Relaxed structures from a DFT study of atomic F adsorbed on Si-terminated tetragonal WSi2(112) precovered with 14.5 F per nm²

They can include metastable forms and reference structures, such as a clean host or a free molecule. Learned potentials proposed many of the starting structures, and made any amorphous part.

A slab (F19Si60W24), relaxed in rev-vdW-DF2 with the first 48 atoms held:
103
Lattice="12.8777 0 0 -3.2607 9.6582 0 0 0 25" pbc="T T F"
Si 3.079 3.092 6
Si 9.518 3.092 6
Si -0.154 6.311 6
Si 6.285 6.311 6
Si 3.051 9.531 6
Si 9.49 9.531 6
Si 5.51 2.3 6.67
Si 11.949 2.3 6.67
Si 2.276 5.519 6.67
Si 8.715 5.519 6.67
Si -0.957 8.739 6.67
Si 5.482 8.739 6.67
W 1.479 1.485 7.322
W 7.918 1.485 7.322
W 4.685 4.705 7.322
W 11.124 4.705 7.322
W 1.451 7.924 7.322
W 7.89 7.924 7.322
Si 3.887 0.671 7.973
Si 10.326 0.671 7.973
Si 0.654 3.89 7.973
Si 7.093 3.89 7.973
Si 3.86 7.109 7.973
Si 10.299 7.109 7.973
Si 3.085 3.098 8.643
Si 9.524 3.098 8.643
Si -0.148 6.317 8.643
Si 6.29 6.317 8.643
Si 3.057 9.537 8.643
Si 9.496 9.537 8.643
W 5.493 2.283 9.294
W 11.932 2.283 9.294
W 2.26 5.503 9.294
W 8.699 5.503 9.294
W -0.973 8.722 9.294
W 5.465 8.722 9.294
Si 1.462 1.468 9.946
Si 7.901 1.468 9.946
Si 4.668 4.688 9.946
Si 11.107 4.688 9.946
Si 1.435 7.907 9.946
Si 7.874 7.907 9.946
Si 3.893 0.676 10.616
Si 10.332 0.676 10.616
Si 0.66 3.896 10.616
Si 7.099 3.896 10.616
Si 3.866 7.115 10.616
Si 10.304 7.115 10.616
W 3.059 3.063 11.201
W 9.485 9.533 11.218
W 9.531 3.087 11.305
W -0.168 6.319 11.255
W 6.287 6.311 11.276
W 3.043 9.525 11.251
Si 2.263 5.523 11.949
Si 11.972 2.244 12.008
Si 5.482 2.284 11.979
Si 8.685 5.515 12.003
Si -1.027 8.746 12.03
Si 5.485 8.679 12.06
Si 11.137 4.735 12.541
Si 1.524 1.507 12.576
Si 7.845 1.453 12.599
Si 1.452 7.942 12.643
Si 7.922 7.989 12.564
Si 4.563 4.571 12.702
W 3.822 7.095 13.129
W 10.302 7.082 13.126
W 3.969 0.713 13.21
W 10.368 0.719 13.232
W 7.125 3.931 13.214
W 0.672 3.964 13.18
Si 3.027 3.04 13.791
Si 5.924 6.11 13.844
Si -0.242 6.321 13.799
Si 3.127 9.426 13.847
Si 9.307 2.877 13.909
Si -0.654 2.544 14.729
F 9.892 8.427 14.776
Si 8.628 0.246 15.003
F 9.584 6.045 15.036
F -0.314 9.345 15.044
Si 8.615 9.531 14.981
F 6.098 2.993 15.113
F 10.105 3.687 15.113
Si 8.109 5.273 15.14
F 2.8 6.072 15.088
F 0.321 1.034 15.277
Si 1.617 4.884 15.322
Si 5.069 1.688 15.358
F 7.31 6.727 15.45
Si 0.046 7.801 15.607
F 8.447 1.491 16.038
F 5.363 8.656 16.017
F 5.966 0.778 16.344
F -0.87 2.826 16.3
F 1.412 8.122 16.345
F 2.289 3.971 16.448
F 0.618 5.687 16.376
F 4.039 2.221 16.456
F 8.261 9.209 16.495
F 8.074 4.639 16.592
F -1.11 7.638 16.677

A slab (F19Si60W24), relaxed in rev-vdW-DF2 with the first 48 atoms held:
103
Lattice="12.8777 0 0 -3.2607 9.6582 0 0 0 25" pbc="T T F"
Si 3.079 3.092 6
Si 9.518 3.092 6
Si -0.154 6.311 6
Si 6.285 6.311 6
Si 3.051 9.531 6
Si 9.49 9.531 6
Si 5.51 2.3 6.67
Si 11.949 2.3 6.67
Si 2.276 5.519 6.67
Si 8.715 5.519 6.67
Si -0.957 8.739 6.67
Si 5.482 8.739 6.67
W 1.479 1.485 7.322
W 7.918 1.485 7.322
W 4.685 4.705 7.322
W 11.124 4.705 7.322
W 1.451 7.924 7.322
W 7.89 7.924 7.322
Si 3.887 0.671 7.973
Si 10.326 0.671 7.973
Si 0.654 3.89 7.973
Si 7.093 3.89 7.973
Si 3.86 7.109 7.973
Si 10.299 7.109 7.973
Si 3.085 3.098 8.643
Si 9.524 3.098 8.643
Si -0.148 6.317 8.643
Si 6.29 6.317 8.643
Si 3.057 9.537 8.643
Si 9.496 9.537 8.643
W 5.493 2.283 9.294
W 11.932 2.283 9.294
W 2.26 5.503 9.294
W 8.699 5.503 9.294
W -0.973 8.722 9.294
W 5.465 8.722 9.294
Si 1.462 1.468 9.946
Si 7.901 1.468 9.946
Si 4.668 4.688 9.946
Si 11.107 4.688 9.946
Si 1.435 7.907 9.946
Si 7.874 7.907 9.946
Si 3.893 0.676 10.616
Si 10.332 0.676 10.616
Si 0.66 3.896 10.616
Si 7.099 3.896 10.616
Si 3.866 7.115 10.616
Si 10.304 7.115 10.616
W 3.117 3.121 11.24
W 9.509 3.071 11.225
W 6.294 6.31 11.233
W 9.47 9.526 11.206
W -0.168 6.306 11.285
W 3.037 9.536 11.258
Si 11.982 2.235 11.931
Si 5.505 2.297 11.999
Si 2.263 5.529 11.999
Si 8.682 5.533 11.986
Si -1.042 8.731 12.02
Si 5.488 8.688 12.026
Si 4.709 4.707 12.497
Si 7.893 7.987 12.548
Si 7.901 1.47 12.621
Si 1.459 7.926 12.644
Si 11.042 4.689 12.692
Si 1.22 1.251 12.962
W 3.873 7.122 13.118
W 3.939 0.72 13.188
W 10.328 0.696 13.235
W 0.637 3.943 13.168
W 7.173 3.937 13.206
W 10.27 7.082 13.167
Si 2.775 2.885 13.704
Si 9.462 3.031 13.76
Si -0.238 6.298 13.848
Si 3.064 9.446 13.846
Si 5.98 6.09 13.909
F 0.822 0.915 14.548
Si 11.73 2.729 14.5
F 9.793 8.364 14.814
Si 8.504 0.185 14.992
Si 4.927 2.021 15.049
F 6.368 2.85 15.094
F 9.416 6 15.117
Si 8.273 9.161 15.139
F -0.173 9.349 15.06
F 4.058 3.513 15.169
Si 8.268 4.837 15.4
Si 1.304 4.543 15.541
F 2.555 5.597 15.53
Si 0.086 7.804 15.625
F 7.556 7.809 15.663
F 5.117 8.55 15.953
F 8.282 1.347 16.091
F 11.684 2.793 16.1
F 9.125 3.868 16.353
F 1.473 7.974 16.375
F 11.936 0.19 16.518
F 4.824 1.48 16.537
F 1.762 3.348 16.511
F 0.256 5.326 16.513
F 7.212 5.39 16.467
F -1.067 7.686 16.699

A slab (F19Si60W24), relaxed in rev-vdW-DF2 with the first 48 atoms held:
103
Lattice="12.8777 0 0 -3.2607 9.6582 0 0 0 25" pbc="T T F"
Si 3.079 3.092 6
Si 9.518 3.092 6
Si -0.154 6.311 6
Si 6.285 6.311 6
Si 3.051 9.531 6
Si 9.49 9.531 6
Si 5.51 2.3 6.67
Si 11.949 2.3 6.67
Si 2.276 5.519 6.67
Si 8.715 5.519 6.67
Si -0.957 8.739 6.67
Si 5.482 8.739 6.67
W 1.479 1.485 7.322
W 7.918 1.485 7.322
W 4.685 4.705 7.322
W 11.124 4.705 7.322
W 1.451 7.924 7.322
W 7.89 7.924 7.322
Si 3.887 0.671 7.973
Si 10.326 0.671 7.973
Si 0.654 3.89 7.973
Si 7.093 3.89 7.973
Si 3.86 7.109 7.973
Si 10.299 7.109 7.973
Si 3.085 3.098 8.643
Si 9.524 3.098 8.643
Si -0.148 6.317 8.643
Si 6.29 6.317 8.643
Si 3.057 9.537 8.643
Si 9.496 9.537 8.643
W 5.493 2.283 9.294
W 11.932 2.283 9.294
W 2.26 5.503 9.294
W 8.699 5.503 9.294
W -0.973 8.722 9.294
W 5.465 8.722 9.294
Si 1.462 1.468 9.946
Si 7.901 1.468 9.946
Si 4.668 4.688 9.946
Si 11.107 4.688 9.946
Si 1.435 7.907 9.946
Si 7.874 7.907 9.946
Si 3.893 0.676 10.616
Si 10.332 0.676 10.616
Si 0.66 3.896 10.616
Si 7.099 3.896 10.616
Si 3.866 7.115 10.616
Si 10.304 7.115 10.616
W -0.18 6.29 11.197
W 6.277 6.298 11.239
W 9.475 9.505 11.236
W 3.071 3.094 11.289
W 9.516 3.097 11.299
W 3.029 9.524 11.251
Si 11.932 2.245 12.037
Si 5.476 2.274 12.02
Si 2.253 5.535 11.957
Si -1.016 8.706 12.042
Si 5.443 8.691 12.002
Si 8.685 5.492 12.051
Si 1.44 1.424 12.498
Si 4.696 4.7 12.51
Si 11.155 4.761 12.546
Si 7.852 7.913 12.515
Si 7.835 1.456 12.608
Si 1.392 7.89 12.735
W 3.841 7.117 13.124
W 3.933 0.696 13.232
W 10.333 0.695 13.216
W 0.71 3.944 13.175
W 7.12 3.926 13.235
W 10.305 7.167 13.278
Si -0.172 6.286 13.729
Si 2.841 2.8 13.819
Si 3.116 9.446 13.826
Si 9.316 2.91 13.875
Si 5.983 6.161 13.852
Si 8.759 8.851 14.476
Si 8.603 0.158 15.002
F -0.233 3.076 15.031
F 10.268 3.707 14.988
Si 2.001 5.033 15.017
Si 11.645 1.723 15.058
F 3.51 4.13 15.131
F 2.841 6.467 15.105
F -0.367 9.334 15.138
F 0.18 0.713 15.24
F 9.274 6.023 15.217
F 5.981 2.827 15.262
Si 7.955 5.024 15.44
Si -1.334 7.994 15.427
Si 4.975 1.521 15.453
F 8.24 8.429 15.938
F 8.325 1.365 16.047
F 5.367 8.55 15.993
F 6.924 6.026 16.198
F -0.273 7.011 16.184
F 5.765 0.495 16.414
F 3.88 2.028 16.514
F 1.498 4.855 16.508
F 11.189 1.756 16.577
F 8.351 4.093 16.668
F -2.135 8.465 16.722

A slab (F18Si60W24), relaxed in rev-vdW-DF2 with the first 48 atoms held:
102
Lattice="12.8777 0 0 -3.2607 9.6582 0 0 0 25" pbc="T T F"
Si 3.079 3.092 6
Si 9.518 3.092 6
Si -0.154 6.311 6
Si 6.285 6.311 6
Si 3.051 9.531 6
Si 9.49 9.531 6
Si 5.51 2.3 6.67
Si 11.949 2.3 6.67
Si 2.276 5.519 6.67
Si 8.715 5.519 6.67
Si -0.957 8.739 6.67
Si 5.482 8.739 6.67
W 1.479 1.485 7.322
W 7.918 1.485 7.322
W 4.685 4.705 7.322
W 11.124 4.705 7.322
W 1.451 7.924 7.322
W 7.89 7.924 7.322
Si 3.887 0.671 7.973
Si 10.326 0.671 7.973
Si 0.654 3.89 7.973
Si 7.093 3.89 7.973
Si 3.86 7.109 7.973
Si 10.299 7.109 7.973
Si 3.085 3.098 8.643
Si 9.524 3.098 8.643
Si -0.148 6.317 8.643
Si 6.29 6.317 8.643
Si 3.057 9.537 8.643
Si 9.496 9.537 8.643
W 5.493 2.283 9.294
W 11.932 2.283 9.294
W 2.26 5.503 9.294
W 8.699 5.503 9.294
W -0.973 8.722 9.294
W 5.465 8.722 9.294
Si 1.462 1.468 9.946
Si 7.901 1.468 9.946
Si 4.668 4.688 9.946
Si 11.107 4.688 9.946
Si 1.435 7.907 9.946
Si 7.874 7.907 9.946
Si 3.893 0.676 10.616
Si 10.332 0.676 10.616
Si 0.66 3.896 10.616
Si 7.099 3.896 10.616
Si 3.866 7.115 10.616
Si 10.304 7.115 10.616
W 3.067 3.07 11.207
W 9.515 3.074 11.22
W 6.286 6.301 11.232
W 3.04 9.539 11.249
W 9.478 9.527 11.215
W -0.168 6.309 11.28
Si 11.999 2.23 11.964
Si 5.499 2.308 11.991
Si 2.269 5.528 11.993
Si 8.685 5.537 11.974
Si -1.019 8.747 12.034
Si 5.493 8.705 12.01
Si 1.507 1.499 12.616
Si 7.893 1.491 12.632
Si 7.887 7.988 12.635
Si 11.05 4.702 12.681
Si 1.468 7.951 12.662
Si 4.615 4.626 12.75
W 3.869 7.136 13.107
W 10.289 7.103 13.145
W 3.975 0.746 13.221
W 10.358 0.735 13.21
W 0.657 3.946 13.186
W 7.159 3.954 13.205
Si 2.986 3.076 13.775
Si 9.439 3.067 13.757
Si 6.053 6.216 13.821
Si -0.21 6.312 13.836
Si 3.114 9.455 13.847
Si 11.71 2.851 14.539
F -2.852 8.623 14.655
Si 8.625 0.186 14.996
Si 8.645 9.593 15.044
F 6.273 2.957 15.079
F 9.451 6.153 15.058
F -0.181 9.363 15.109
Si 5.018 1.861 15.33
Si 8.179 5.085 15.323
Si 1.315 4.522 15.581
Si 0.064 7.791 15.638
F -0.009 1.056 15.743
F 2.644 5.46 15.66
F 5.357 8.536 15.935
F 8.382 1.355 16.08
F 11.408 3.135 16.095
F 7.221 6 16.241
F 4.121 2.787 16.293
F 8.126 8.741 16.285
F 5.636 0.865 16.427
F 8.803 4.112 16.423
F 1.449 7.914 16.391
F 0.279 5.417 16.485
F 1.553 3.299 16.579
F -1.112 7.683 16.69
